orthorhombic ZrTi$_{2}$Pd$_{5}$ (Imm2) by r²SCAN -> Zr–neighbour distance averaged over the 14 closest atoms 2.961 Å
monoclinic ordered Hf$_{0.5}$Zr$_{0.5}$TaNb (Cm) by r²SCAN -> Zr–neighbour distance averaged over the 14 closest atoms 3.126 Å